{"formula": "W(CO)6/MgO(100) adsorption system with a bare substrate", "case": "non-dissociative adsorption, θ = 0.71 nm⁻²", "xc": "r²SCAN+rVV10", "shortest bond from adsorbate W to surface Mg [Å]": 3.40, "shortest bond from adsorbate O to surface Mg [Å]": 2.10, "shortest bond from adsorbate C to surface O [Å]": 1.41, "largest change in W-C bond length on adsorption [Å]": 0.227, "largest change in C-O bond length on adsorption [Å]": 0.096}